Computed values

Lu2Ge2O7 in C2/m, (110) face, d_slab = 16.1 Å | HLE16 | ionization potential 8.28 eV